{"formula": "Ag3SbTe4", "sg": "I-42m", "case": "neutral Te vacancy (VTe)", "xc": "r2SCAN+rVV10", "change of the net moment by a vacancy [μB]": 0.00}
{"formula": "C3S2", "sg": "Cmce", "xc": "HSE06", "computed least direct gap [eV]": 2.56}